Ru2CoAl3 (P4/nmm, No. 129), (100) face, 10.4 Å slab by SevenNet-0 (machine-learned potential) -> surface energy 2.34 J/m2